| Crystal | Case | Theory | Remark | O(film)–Ru(electrode) contacts per unit interface area [per nm²] | Shortest O(film)–Ru(electrode) distance [Å] | Average O–Ru contact length (O in the film, Ru in the electrode) [Å] | Zr(film)–Ru(electrode) contacts per unit interface area [per nm²] | Shortest Zr(film)–Ru(electrode) distance [Å] | Average Zr–Ru contact length (Zr in the film, Ru in the electrode) [Å] |
|---|---|---|---|---|---|---|---|---|---|
| ferroelectric Pca2_1 Hf$_{0.5}$Zr$_{0.5}$O$_2$(111) film sandwiched between Ru(0001) electrodes under short-circuit conditions | 10 cation planes thick, ordered alloy, hcp Ru strained to fit the film, abrupt single-domain model, polarization counted from cubic fluorite, at the interface that the polarization points away from | r²SCAN+rVV10 | not checked against measurements | 11.0 | 1.98 | 2.19 | 17.7 | 2.96 | 3.44 |